| formula | symmetry | functional | ΔE relative to the C2/m configuration [meV/atom] |
|---|---|---|---|
| ZnMgO2 | R-3m, No. 166 | rigid-ion Morse (force field) | -0.097 |